First-principles data

Crystal; Symmetry; Case; Functional; Remark; Result
near-interface oxygen vacancy in a-La₂O₃/a-SiO₂; -; d = 2.4 Å from interface 1 into a-La₂O₃, local coordination 3 × La; TASK; "one site in one model; a lower structure may be missing; the same calculation in HSE06 missed its lab check"; (+2/+1) charge transition level above the VBM of amorphous La₂O₃ 2.88 eV
wurtzite Zn₀.₆₇Mg₀.₃₃O(0001) sandwiched between short-circuited Ru(0001) electrodes; -; 8-cation-layer film, minority cations ordered in zigzag chains, hcp-Ru electrodes strained to the film lattice, monodomain model with sharp interfaces; RPBE on r2SCAN+rVV10 geometries; "not checked against measurements; a band edge is near the Fermi level in r2SCAN+rVV10, so carriers may spill into the film"; out-of-plane electric field E_film (negative if opposed to the polarization P) 5.5 MV/cm
β-gallia; C2/m; (S_O–Hᵢ) defect complex, O site surrounded by 3 Ga atoms averaging 1.91 Å away, m_tot(q = +2) = 1 μB, m_tot(q = +1) = 0 μB; HSE06; "one charge is never the lowest (negative U); the pair isn't bound at some charges; such values missed their lab check"; emission linewidth at 0 K for electron capture by the +2 charge state 0.57 eV
the reaction Ru(CO)4* → Ru(CO)3* + CO* on Ru/Si-terminated CsCl-type RuSi(110) precovered with 6.2 CH3 per nm²; -; 0.97 nm² cell; harmonic transition-state theory on RPBE//rev-vdW-DF2; "the surface itself rearranges; an adsorbed state may be short-lived; the layer rearranges into a higher form than its reference, and a lower one may exist; no saddle, as the path falls straight to the products; may be too fast, as any rise to the separated fragments isn't counted"; "log10 of the forward rate constant in s⁻¹ at 200 °C 13.0; log10 of the forward rate constant in s⁻¹ at 300 °C 13.1; log10 of the forward rate constant in s⁻¹ at 400 °C 13.1"
zinc-blende indium(III) phosphide; F4̄3m; Pᵢ, M_tot = 0 μ_B at q = +1, M_tot = 1 μ_B at q = 0; HSE06; -; "configuration-coordinate difference ΔQ between the q = +1 and q = 0 equilibrium geometries 15.53 amu^½ Å; maximum ionic displacement between the +1 and 0 charge states 1.27 Å"
gaseous Cr(CO)3(OH2); -; name: aquatricarbonylchromium; ωB97M-V//ωB97X-D3(BJ); "not checked against measurements; a ground state's spin is unsure"; adiabatic electron affinity 0.57 eV
wurtzite aluminium nitride; -; (Li_Al–Hᵢ) defect complex, -1 charge state, C_3v configuration; HSE06 at r2SCAN's lattice; -; "H–N bond length at the defect 1.011 Å; H···N distance from the defect H atom to the nearest acceptor it points toward 2.567 Å; Li–H bond length at the defect 1.757 Å"
adsorbed oxygen atom on HfSi(210) with Si termination (unit cell with b < c < a); -; -; r2SCAN+rVV10//rev-vdW-DF2; the same calculation in rev-vdW-DF2 missed its lab check; formation energy w.r.t. H₂O(g) + H₂(g) -1.82 eV
O migration (outward) at ZrSi₂(021) (Si termination); -; axes c < a < b, the most weakly bound atom of an adsorbed layer of 9.8 O atoms/nm² (6 per cell), with the others left on the surface, from its most stable site up to 2.58 Å deep to that on the surface; rev-vdW-DF2; "not checked against measurements; metastable, as a structure with a displaced host atom lies lower; magnetic, but relaxed without spin"; "overall activation barrier Ea (not ZPE-corrected) 0.32 eV; ZPE(TS) − ZPE(IS) -0.02 eV; pre-exp. factor (300 °C) 7.5e+12 s⁻¹"
theta-aluminium oxide; -; (Si_Al–Si_Al) defect complex, charge -2, Cs symmetry, local vibrational mode: the only one, mainly a stretch of O-Si; RPBE at r2SCAN's lattice; "its lab check passed, but had no case like this; may lie within the host's longitudinal optical band"; harmonic vibrational frequency 983 cm-1
fluorinated monoclinic HfO2(-111), with 18.3 F per nm²; -; "surface F atom (bonded to Hf, and to Al of the adsorbate; 0.5 Å below the adsorbate-free surface's top heavy atom) beside intact adsorbed AlMe2(OiPr), coverage 0.76 per nm²"; PBEsol ΔSCF on r2SCAN+rVV10 geometries; "its lab check passed, but had no case like this; the surface is metastable, as it has a lower form; a bond of the surface opens"; F 1s core-level binding energy (CLBE, from the surface's pre-adsorption vacuum level, aligned to one measured peak) 692.77 eV
otherwise H-covered Ge(110); -; band of the antisymmetric deformation of SiH3 bonded to Ge (2 modes per cell) at the reacting site after the step SiH4(g) → SiH3* + H* (at two bonded surface atoms (bare Ge and bare Ge)), 1.4 nm² cell; r2SCAN+rVV10; "not checked against measurements; the product may have lower forms"; out-of-plane IR intensity per cell 3.7 km/mol
protolytic elimination of HF from TaH₂F₃ + H₂ to form TaH₃F₂ in the gas phase; -; -; transition-state theory with Eckart tunneling on r2SCAN-D4//ωB97X-D3(BJ); the same calculation in ωB97M-V missed its lab check on rates; "log10 k at 100 °C (high-pressure limit, k in cm³ molecule⁻¹ s⁻¹) -32.7; log10 k at 200 °C (high-pressure limit, k in cm³ molecule⁻¹ s⁻¹) -27.7; log10 k at 300 °C (high-pressure limit, k in cm³ molecule⁻¹ s⁻¹) -24.8; log10 k at 400 °C (high-pressure limit, k in cm³ molecule⁻¹ s⁻¹) -22.9"
loss of one H⁺ and 2 H₂O from [Y(C₃H₃O₄)(H₂O)₇]²⁺ to give [Y(C₃H₂O₄)(H₂O)₅]⁺ in aqueous solution; -; ligand, in any protonation state: malonate; LC-ωPBE-D3(BJ)/SMD//B3LYP-D4 with no outer waters and a literature proton hydration energy; "the same calculation in ωB97M-V/SMD missed its lab check; the method's mean absolute error on like measurements is 4.1 log units"; pKa (25 °C) -0.2
amorphous 5:1:3 indium-gallium-zinc oxide; -; O atom (of those within 4 Å) whose 1s level changes most at an O vacancy (charge +2); r2SCAN with a full core hole; "such values missed their lab check; a learned potential made the glass; some sites aren't minima in HSE06; some sites include a lasting rearrangement of the glass"; "O K-edge XAS onset energy averaged over 27 sites (at a cross section of 0.25 Mb, broadened by 1 eV, aligned to the experimental ZnO peak) 531.56 eV; O K-edge XANES onset energy (minimum across 27 sites, 0.25 Mb cross-section criterion, 1 eV broadening, energy scale aligned with the measured ZnO peak) 530.99 eV; onset energy E_onset of the O K absorption edge at 0.25 Mb (largest of 27 site values, 1 eV broadening, calibrated against the measured ZnO peak) 532.24 eV; site-to-site variation in the oxygen K-edge onset (1σ, 27 sites) 0.36 eV; average O K-edge NEXAFS onset energy (6 sites each bonded to 2 In and 2 Zn, 0.25 Mb cross-section criterion, 1 eV broadening, aligned using the experimental ZnO peak) 531.32 eV; average O K-edge NEXAFS onset energy (5 sites each bonded to 3 In and 1 Zn, 0.25 Mb cross-section criterion, 1 eV broadening, aligned using the experimental ZnO peak) 531.60 eV"
B diffusion along the Σ17 (530)[001] symmetric tilt grain boundary in bcc Mo; -; -; r2SCAN; this method missed its lab check; "activation enthalpy of diffusion in the [001] direction, including any defect formation enthalpy 2.58 eV; activation enthalpy of diffusion in the [35̄0] direction, including any defect formation enthalpy 2.70 eV; minimum activation energy over directions, referenced to bulk diffusion 1.29 eV; Qgb − Qv + E_seg (minimum over directions, E_seg < 0 for segregation) -1.94 eV"
reconstructed clean β-Si₃N₄(0001) surface after adsorption of 9.3 HF molecules per nm²; -; surface area of 1.50 nm² per cell; r2SCAN+rVV10; "a rebuilt layer, which a real surface needn't reach; from a provisional projection"; "ICOHP(F-Si), mean for added F bonded to 1 Si -8.75 eV; mean ICOBI per F–Si bond, added F with 1 Si neighbors 0.64"
amorphous indium-zinc oxide (2:1 In:Zn); -; "O atom (bonded to 3 In and 1 Zn; 2.61 Å from the defect) at interstitial H (charge -1; as H on metal; nearest metals Zn at 1.7 Å, In at 2.1 Å, In at 2.2 Å, In at 3.0 Å and In at 3.0 Å)"; r2SCAN; "such values missed their lab check; a learned potential made the glass; usually not the lowest form at this charge"; "¹⁷O quadrupolar coupling constant C_Q -3.09 MHz; ηQ 0.25"
α-cristobalite SiO2(101) with 4.9 NH2 per nm²; -; "etch step (*O)SiF3 + HCl(g) → *OH + SiClF3(g) (HCl breaking the last Si-O back bond; once the site has reacted with 2 HF), 1.63 nm² cell"; transition-state theory on HSE06-D3(BJ)//r2SCAN+rVV10; "r2SCAN+rVV10 missed its lab check on barriers; a higher saddle may lie on the way; a proton is already shared or passed in the adsorbed state; the surface is metastable, as it has a lower form"; "log10 of the rate constant in s⁻¹ for reaction from the adsorbed state at 25 °C -16.9; log10 of the rate constant in s⁻¹ for reaction from the adsorbed state at 250 °C -4.1; log10 of the rate constant in s⁻¹ for reaction from the adsorbed state at 600 °C 2.8"
TiSi₂ (titanium disilicide); Cmcm; Mnᵢ migration, axes a < c < b; RPBE on r2SCAN geometries; not checked against measurements; "migration barrier within the (010) plane 3.56 eV; upper bound on the migration barrier for three-dimensional diffusion 3.96 eV; highest saddle-point energy along the Mn diffusion path relative to bulk Mn 4.15 eV"
single Mo adatom on W-substituted Al(111) (W in 1/4 of the top layer); -; -; transition-state theory on r2SCAN+rVV10; "not checked against measurements; a lower route may have been missed; the adatom is partly embedded, or the surface buckles under it; the added element's arrangement is assumed"; "hopping rate per path in the easiest direction at 25 °C 1.8e-16 s⁻¹; hopping rate per path in the easiest direction at 100 °C 1.1e-10 s⁻¹; hopping rate per path in the easiest direction at 250 °C 0.00041 s⁻¹; hopping rate per path in the easiest direction at 400 °C 1.9 s⁻¹"
pristine (111) facet of Pt; -; ordered monolayer of the carboxylic acid C8H8O2 (R-COOH → RCOO* + ½ H2, R = benzyl), molecular coverage 4.28 nm⁻², 2 per periodic cell; r2SCAN+rVV10 on rev-vdW-DF2 geometries; not checked against measurements; "energy of reaction per attached molecule starting from the unfunctionalised substrate and the gas (negative if downhill) -0.90 eV; WF of the uncoated surface 5.83 eV"
gaseous CoH(chd); -; name: (1,3-cyclohexadiene)hydridocobalt; G0W0@ωB97X-D3(BJ)//ωB97X-D3(BJ); not checked against measurements; "ionization energy of occupied level 25, counted from the highest, degenerate levels grouped 16.7 eV; ionization energy of occupied level 26, counted from the highest, degenerate levels grouped 17.5 eV; ionization energy of occupied level 27, counted from the highest, degenerate levels grouped 19.9 eV; ionization energy of occupied level 28, counted from the highest, degenerate levels grouped 20.6 eV; ionization energy of occupied level 29, counted from the highest, degenerate levels grouped 24.0 eV; ionization energy of occupied level 30, counted from the highest, degenerate levels grouped 26.7 eV"
3C-SiC (space group F-43m) doped with 1.5×10²¹ cm⁻³ Mn occupying 3.12% of the C sites; -; neutral dopant superlattice, lattice fixed at the undoped r2SCAN value, Cs site, without SOC; TASK on r2SCAN geometries; "not checked against measurements; another form is close in energy, and other methods may prefer it"; "Mn share of the CB edge 23 %; difference in conduction band edge energy between spin channels (minority minus majority) 0.006 eV"
SiO₂ (amorphous, Si:OH = 6:1, model formula Si₃₆O₇₅H₆); -; one NO molecule, energetically preferred site in one glass model, centered 3.09 Å from the nearest atom of the unperturbed network, closest approach N–H at 2.79 Å; r2SCAN+rVV10; "not checked against measurements; the glass is a bond-switching model; the search can miss sites where the gas takes an electron or reacts"; "insertion energy (from the gas phase, negative when bound) -0.36 eV; vibrational zero-point contribution to the solution energy E_sol 0.03 eV"
surface reaction C₂H₅_ads → C₂H₄_ads + H_ads on HfN(100), Hf/N termination; -; -; harmonic transition-state theory on rev-vdW-DF2; this method missed its lab check on barriers; "log10 of the forward rate constant in s⁻¹ at 200 °C 2.6; log10 of the forward rate constant in s⁻¹ at 300 °C 4.5; log10 of the forward rate constant in s⁻¹ at 400 °C 5.8; 300 °C reverse rate constant per site at unit coverages, log10(k/s⁻¹) 6.6"
TiN (titanium mononitride); Fm3̄m; randomly distributed substitutional Ta on Ti sites, c = 12.0/100 per lattice site, or 24% relative to Ti sites only; PBEsol; -; "d_min(Ta–Ta) 2.98 Å; minimum Ta–Ti nearest-neighbor distance 2.94 Å; minimum Ta–N nearest-neighbor distance 2.10 Å; d_min(Ti–Ti) 2.90 Å; minimum Ti–N nearest-neighbor distance 2.06 Å; d_min(N–N) 2.94 Å"
stibnite antimony(III) sulfide; Pnma; Bi_S, 4c Wyckoff site, 3 Sb neighbors, mean distance 2.75 Å; DD-RSH-CAM; "spin-orbit coupling matters here, and is left out; this method missed its lab check"; "ε(3+/5+) − Ev 0.46 eV; Ec − ε(3+/5+) 1.36 eV"
ScBr3 adsorbed on Al/Sc-terminated Al3Sc(111) precovered with 8.6 CH3 per nm²; -; 1.16 nm² cell; RPBE//rev-vdW-DF2; "the same calculation in rev-vdW-DF2 missed its lab check on clean surfaces; the layer rearranges into a higher form than its reference, and a lower one may exist"; adsorption energy E_ads (negative = bound) -0.80 eV
subsurface interstitial O under the Si-terminated PtSi(011) surface; -; axes b < a < c, 1.3 O atoms/nm², most stable site 2.37 to 4.73 Å deep; rev-vdW-DF2; this method missed its lab check on pure metals; E_abs (O reference: H₂O(g) − H₂(g), exothermic if < 0) 1.69 eV
wurtzite zinc(II) oxide; -; Au_Zn, q = +1, Au relaxed off-site, no electron–phonon scattering, defect density 1e20 cm⁻³, isotropic average; PBEsol (partly with r2SCAN force constants) + T-matrix and Boltzmann transport; "the same calculation in r2SCAN missed its lab check on dopants that give free carriers; the defect's scattering is probably a little low; sensitive to a small gap between the defect's levels"; "phonon thermal conductivity kph at 300 K for a Casimir length of 20 nm 8.15 W/(m K); phonon thermal conductivity kph at 300 K for a Casimir length of 100 nm 13.3 W/(m K); phonon thermal conductivity kph at 300 K for a Casimir length of 1000 nm 18.9 W/(m K)"
polar orthorhombic (Pca21) Hf0.25Zr0.75O2 with Ba on 3.12% of the cation sites and compensating vacancies on 1.56% of the O sites; -; stress-free, one quasi-random Zr24Hf7BaO63 cell; r2SCAN+rVV10; -; "effective number of nearest neighbors of Ba 7.0; d_mean(Ba), bond length 2.601 Å; effective number of nearest neighbors of Zr 6.6; d_mean(Zr), bond length 2.143 Å; effective number of nearest neighbors of Hf 6.7; d_mean(Hf), bond length 2.132 Å"